cadmium hexafluorozirconate (CdZrF6) in Fm-3m was studied in HSE, where its calculated energy band gap equals 8.18 eV.
Within HSE, Mg2FeH4 in Cmcm is found to have a calculated energy band gap of 1.89 eV.
CsBaBiO4 in I4mm was studied in r²SCANh, where its calculated energy band gap equals 2.40 eV.
tin monoxide (SnO) in Pca2_1 was studied in HSE, where its calculated energy band gap equals 2.35 eV. As measured, SnO (P4/nmm) has a band gap of 0.7 eV (indirect, optical absorption).
inverse spinel nickel aluminate in Imma was studied in HSE, where its calculated energy band gap equals 5.06 eV. In the lab, NiAl2O4 (spinel, Fd-3m) shows an optical gap of 3.34 eV (ceramic, 298 K, direct-transition plot, UV-Vis absorption).
Ba3P14 in C2 was studied in HSE, where its calculated energy band gap equals 2.02 eV.
Within r²SCAN, K3Bi2(PO4)3 in P63/m is found to have a calculated energy band gap of 3.77 eV.
Within GW (G₀W₀@r²SCAN), ordered Rb0.5K1.5O in P-4m2 (start: r²SCAN) is found to have a calculated energy band gap of 3.36 eV.
LiAgO2 in Pmna was studied in HSE, where its calculated energy band gap equals 2.25 eV.
O3-sodium chromite in R-3m was studied in r²SCAN, where its calculated energy band gap equals 2.94 eV.
Ba2MgP2 in Ibam was studied in GGA-PBE, where its calculated energy band gap equals 0.70 eV.
Tl2LaBr5 in Pnma was studied in r²SCAN+rVV10, where its calculated energy band gap equals 3.19 eV.